Zr$_3$AlC$_2$ MAX phase (P6$_3$/mmc), molybdenum-on-aluminum substitution (Mo$_{\mathrm{Al}}$), 1 in 6 | r²SCAN | ΔE$_{sub}$: 2.20 eV